According to PW91+SOC, tantalum diphosphide (TaP2) (space group P6/mmm) has a density of electronic states g(E) within roughly 0.2 eV on either side of the Fermi level of 0.643 states/eV per atom and an average electron speed at the Fermi level of 6.644 10⁵ m/s.
According to PBEsol, SrMgGe (space group P-6m2) has a density of electronic states g(E) within roughly 0.2 eV on either side of the Fermi level of 0.529 states/eV per atom, an average electron speed at the Fermi level of 2.903 10⁵ m/s, a polycrystalline shear modulus in the Voigt-Reuss-Hill approximation of 22.67 GPa, a VRH Young's modulus of 56.34 GPa, a C11 of 87.70 GPa and a C12 of 29.42 GPa.
According to PET-OMat-S (machine-learned potential), In3NP2 (space group Imm2) has a heat of formation of -0.07 eV/atom.
At the PBEsol level, ordered In0.5Al0.5N (space group R3m) (-1.5% isotropic strain within the (0001) plane) shows a polycrystalline P-wave velocity of 7.032 km/s, a vt (polycrystal) of 3.670 km/s and an elastic Debye temperature θD of 525.1 K.
According to GFN1-xTB (tight binding), β-silicon carbide (+2% uniaxial deformation along [001]) has an electron effective mass of 0.43 m₀. As measured, unstrained SiC (zincblende, F-43m) has an electron mass of 0.31 m_e.
According to PBEsol, CaMg2As2 (space group P-3m1) (at a pressure of 4 GPa) has a volume change of -6.383 %.
According to LDA, AlCu (space group Pmma) (remark: doubtful) has an average electron speed at the Fermi level of 7.646 10⁵ m/s.
At the PBEsol level, HfVNb2N4 (space group P-6m2) shows an electron-phonon resistivity at 300 K of 29.9 μΩ cm.